Computed values

Formula, Space group, Method, Remark, "Energy of mixing ΔE_mix (reference states: SnGeS3 and SnGeTe3, both in space group P21/c) [meV per atom]"
Sn2Ge2TeS5, P21, optB88-vdW, doubtful: it includes the strain energy of another functional's geometry, 23.87